At the DFT-PBEsol level, a Br substitutional on Te (next to 1 Cd and 3 Mn) in monoclinic CdMnTe₂ (space group Cm) (1-in-16 replacement) shows a substitution energy of 0.3 eV.